Computed values

Ga$_{2}$O$_{3}$ (amorphous), O atom (neighbours Ga at 1.78 Å (which has 4 O), Ga at 1.83 Å (5 O)), melt-quench model no. 7, without defects by LAK ΔSCF on r2SCAN geometries (remark: not checked against measurements; a learned potential made the glass) → ΔE$_{B}$(O 1s) with respect to the pristine-film O average -0.36 eV
sapphire (aluminum(III) oxide), Y–vacancy defect pair (Y$_{Al}$–V$_{O}$), charge 0, atom: O with 3 Al at 1.83 to 1.93 Å and 1 Y at 2.44 Å, 2.4 Å from the defect by PBEsol ΔSCF on r2SCAN geometries (remark: such values missed their lab check) → ΔBE(O 1s) vs. defect-free bulk -0.53 eV